{"formula": "Zn_4 cluster on 1L-WS2", "case": "unreacted with the surface", "xc": "RPA@PBEsol//r2SCAN+rVV10", "remark": "not checked against measurements; its convergence wasn't tested", "energy of the non-flat (heaped or upright) geometry referenced to the flat-lying geometry [eV]": -0.15}
{"formula": "FeF3(01-12) at its fivefold site", "case": "reaction Fe* + 3 F* + 3 SiCl4(g) → Fe vacancy + FeCl3(g) + 3 SiFCl3(g) at a top Fe atom (originally bonded to 5 F), 1.33 nm² cell", "xc": "HSE06-D3(BJ)//r2SCAN+rVV10", "remark": "r2SCAN+rVV10 missed its lab check on which materials etch", "overall ΔE per removed atom [eV]": 2.00}
{"formula": "interstitial F at the coincidence interface of Si-terminated CoSi2(111) with Ta-terminated WC-type TaN(0001)", "case": "one solute atom per 0.86 nm², matched at 7:12 surface cells, rotated by 10.9°, TaN strained by -2.2% and -2.2%", "xc": "GGA-PBEsol", "remark": "not checked against measurements; an idealized interface, with no sites tried inside the TaN", "segregation energy from its most stable form, which pushes one Co off its site into an interstice, in bulk CoSi2 (negative if bound) (most stable site) [eV]": -0.89}
{"formula": "β-gallium(III) oxide", "case": "lithium interstitial adjacent to a substitutional nitrogen impurity at the oxygen site, charge +1, spin 1/2, on the O site with 3 Ga at a mean 1.87 Å, about C1 symmetry", "xc": "r2SCAN on HSE06 geometries", "spin population summed over all Ga atoms [electrons]": -0.02, "spin population summed over all Li atoms [electrons]": 0.00, "spin population summed over all N atoms [electrons]": 0.87, "spin population summed over all O atoms [electrons]": 0.14}
{"formula": "HfZrO4", "sg": "Pc", "case": "La on Hf's site next to Ta on Hf's site, polar orthorhombic phase, Hf and Zr in alternate (001) planes, charge -1, spin 1/2, about C1 symmetry, nucleus: Hf with 7 O at 2.04 to 2.27 Å, 5.11 Å from the atom with the most spin", "xc": "r2SCAN on HSE06 geometries", "remark": "hardly checked against measurements for such a metal; the isotropic part lacks core polarization", "A_iso(¹⁷⁷Hf) [MHz]": 1.36, "dipolar ¹⁷⁷Hf hyperfine coupling constant T (A∥ = a_iso + 2T) [MHz]": 0.04}
{"formula": "gas-phase ion-pair formation e⁻ + SeMe(NEt2) → SeMe⁻ + NEt2⁺ (rearranged) + e⁻", "xc": "ωB97M-V//ωB97X-D3(BJ)", "remark": "not checked against measurements", "thermodynamic threshold (T = 0 K) [eV]": 5.39}
{"formula": "amorphous gallium zinc oxide with an atomic Ga:Zn ratio of 1:2", "case": "O atom (bonded to 2 Ga and 1 Zn; 3.79 Å from the defect) at interstitial H (charge -1; as a hydroxyl; nearest metals Zn at 2.3 Å, Zn at 2.4 Å, Zn at 2.4 Å, Zn at 2.7 Å and Ga at 2.9 Å)", "xc": "LAK on r2SCAN geometries", "remark": "such values missed their lab check; a learned potential made the glass; it may ionize in a larger cell; metals trap two of the electrons, and in HSE06 such forms are almost never as stable as charge +1; includes a lasting rearrangement of the glass", "¹⁷O quadrupolar coupling constant C_Q [MHz]": 3.71}
{"formula": "the reaction AlI* + H* → Al* + HI* on Al-terminated NiAl(100)", "xc": "RPBE//rev-vdW-DF2", "remark": "this method puts whole depositions too far uphill", "ΔE_rxn (species adsorbed separately) [eV]": 2.09}
{"formula": "w-aluminum nitride", "case": "substitutional vanadium impurity at the aluminum site, charge -1, spin 3/2, about C1 symmetry, nucleus: Al with 4 N at 1.83 to 1.91 Å, 3.12 Å from the atom with the most spin", "xc": "DD-PBE0 on HSE06 geometries", "²⁷Al C_Q [MHz]": -4.95, "integrated spin magnetization in the atom's Voronoi volume [electrons]": 0.017}
{"formula": "zinc-blende gallium(III) arsenide", "case": "vacancy on the gallium sublattice adjacent to a substitutional silicon impurity at the arsenic site, net spin 0 μB at charge -2 and 1 μB at charge -3", "xc": "DD-r2SCAN", "remark": "the pair isn't bound at some charges; such values missed their lab check", "PL FWHM (0 K, hole capture, initial charge -3) [eV]": 0.11}
{"formula": "two-layer SnSSe on SnS2 heterostructure in the AbC AcB stacking, with Se-Sn-S sequence from the bottom in the top layer", "case": "sites lettered from the bottom, anions in capitals, strained to a common lattice", "xc": "HSE06 on r2SCAN+rVV10 geometries", "remark": "not checked against measurements", "computed band gap [eV]": 1.44}
{"formula": "gaseous VCl3I", "xc": "ωB97X-D3(BJ)", "dipole moment [D]": 0.56}
{"formula": "gas-phase ion-pair formation e⁻ + TeMe(OSiMe3) → Te(OSiMe3)⁻ + CH3⁺ + e⁻", "xc": "CCSD(T)//ωB97X-D3(BJ)", "remark": "not checked against measurements", "thermodynamic threshold (T = 0 K) [eV]": 9.99}
{"formula": "pristine Al(111)", "case": "ordered monolayer of the phosphonic acid C12H24F3O3P (R-PO(OH)2 → RPO3H* + ½ H2, R = 12,12,12-trifluorododecyl)", "xc": "r2SCAN+rVV10 on rev-vdW-DF2 geometries", "remark": "not checked against measurements; a thicker slab binds a little more weakly; a small difference, which magnifies errors", "ΔE per added molecule (3.63 → 4.15 molecules/nm², ΔE < 0 favorable) [eV]": -3.2, "ΔE per added molecule (4.15 → 4.84 molecules/nm², ΔE < 0 favorable) [eV]": -3.6}
{"formula": "gaseous V(OH)3", "case": "name: trihydroxovanadium", "xc": "binary-encounter-Bethe (BEB) theory on G0W0 levels//ωB97X-D3(BJ)", "remark": "not checked against measurements", "Maxwellian-averaged ionization rate coefficient at an electron temperature of 2 eV [m³/s]": 2.3e-16, "Maxwellian-averaged ionization rate coefficient at an electron temperature of 3 eV [m³/s]": 1.9e-15, "Maxwellian-averaged ionization rate coefficient at an electron temperature of 5 eV [m³/s]": 1.2e-14, "Maxwellian-averaged ionization rate coefficient at an electron temperature of 10 eV [m³/s]": 6.6e-14}
{"formula": "rutile germania", "case": "substitutional silicon impurity at the germanium site adjacent to a substitutional arsenic impurity at the germanium site, charge -1, atom: Si with 6 O at 1.74 to 1.87 Å, part of the defect", "xc": "PBEsol ΔSCF on r2SCAN geometries", "remark": "such values missed their lab check; the frozen core may make Si's shifts 10 to 20% too large", "Si 2p core-level binding energy shift relative to substitutional Si on the Ge site in charge state 0 [eV]": -0.55}
{"formula": "hydrogen-passivated Si(100)-2×1 surface with a single H on every dimer atom", "case": "surface Si atom (bonded to 3 Si, and to Ni of the adsorbate; level with the adsorbate-free surface's top heavy atom) beside the adsorbed product of the step Si-H* + Ni(iPr-amd)2 → Si-Ni(iPr-amd)* + HiPr-amd (iPr-amd = N,N'-diisopropylacetamidinato), coverage 0.85 per nm²", "xc": "r2SCAN ΔSCF on r2SCAN+rVV10 geometries", "remark": "its lab check passed, but had no case like this; the product may have lower forms", "BE(Si 2p3/2) relative to E_vac of the surface prior to adsorption (single-line experimental calibration) [eV]": 103.45, "E_B(Si 2p3/2) − E_B(substrate Si 2p3/2) [eV]": -0.40, "Si 2p3/2 CLS in the initial-state approximation, relative to the substrate peak [eV]": -0.33, "core-hole screening contribution to the Si 2p3/2 BE shift relative to the substrate signal [eV]": -0.07}
{"formula": "gaseous SiF2Cl2", "case": "name: dichlorodifluorosilane", "xc": "binary-encounter-Bethe (BEB) theory on G0W0 levels//ωB97X-D3(BJ)", "remark": "not checked against measurements", "E(σ_max) for electron-impact ionization [eV]": 86}
{"formula": "4-atom Re cluster on bare distorted cubic TaN(100)", "case": "lowest form found, unreacted with the surface", "xc": "GGA-PBEsol", "remark": "the same calculation in r2SCAN+rVV10 missed its lab check; rests on an intact structure that is metastable against reacting with the surface; a soft, vacancy-free slab, unlike the real crystal", "cluster binding energy per atom vs. separated adatoms on the surface (positive = bound) [eV]": 1.51, "E_(N−1) + E_1 − E_N (adsorbed clusters and isolated adatom) [eV]": 2.49, "energy per atom relative to the bulk metal [eV]": 2.29, "E_b = (E_slab + n E_atom − E_cluster/slab)/n [eV]": 6.50, "binding energy relative to separate adsorbed clusters of 2 and 2 atoms (positive if bound) [eV]": 2.76}
{"formula": "bare Ge(100), with buckled dimers (p(2×2))", "case": "reaction AlMe2(OiPr) → AlMe(OiPr)* + Me* (dissociative adsorption), 1.28 nm² cell", "xc": "RPBE//r2SCAN+rVV10", "remark": "not checked against measurements", "binding energy before reaction (negative if bound) [eV]": -0.57, "energy of the product relative to the separated reactants [eV]": -0.68, "reaction energy at the most stable site found, from separated reactants to product [eV]": -0.65}
{"formula": "beta-Si3N4 (0001) (clean surface)", "case": "surface Si atom (bonded to 3 N, and to N of the adsorbate; 0.2 Å below the adsorbate-free surface's top heavy atom; one of 2 alike) beside reacted SiMe2(NMe2)2 (split into C6H17N2Si (on N and Si) and H (on N)), coverage 0.67 per nm²", "xc": "HSE06 ΔSCF on r2SCAN+rVV10 geometries", "remark": "its lab check passed, but had no case like this; the surface is metastable, as it has a lower form; other products may be lower", "BE(Si 2p3/2) relative to E_vac of the surface prior to adsorption (single-line experimental calibration) [eV]": 107.56, "E_B(Si 2p3/2) − E_B(substrate Si 2p3/2) [eV]": 0.75}
{"formula": "amorphous indium zinc oxide with an atomic In:Zn ratio of 2:1", "case": "In atom (bonded to 6 O; 3.84 Å from the defect) at an O vacancy holding two H (charge 0; as two H on metals; the missing O was bonded to 3 In and 1 Zn; nearest metals In at 2.0 Å, In at 2.1 Å, In at 2.4 Å, Zn at 2.7 Å and In at 3.3 Å)", "xc": "LAK on r2SCAN geometries", "remark": "such values missed their lab check, which had only other elements; a learned potential made the glass", "¹¹⁵In quadrupole coupling C_Q (eQV_zz/h) [MHz]": 315}
{"formula": "magnesium aluminum oxide spinel", "sg": "Fd-3m", "case": "substitutional tin impurity at the aluminum site, with the pure elements as reservoirs", "xc": "rev-vdW-DF2 with HSE06 band edges", "remark": "not checked against measurements", "defect formation energy at mid-gap [eV]": 5.07, "equilibrium charge state for a mid-gap Fermi level [e]": 1}
{"formula": "the aqueous equilibrium [Hf(OH)4(H2O)2] + C8H6O4 ⇌ [Hf(C8H4O4)(OH)2(H2O)3] + H2O", "case": "ligand, in any protonation state: phthalate", "xc": "ωB97M-V/C-PCM//B3LYP-D4 with no outer waters", "remark": "not checked against measurements, and ωB97M-V/SMD's mean absolute error on binding constants is 9.3 log units", "logarithm of the equilibrium constant (log_10 K) at 25 °C": 7.5}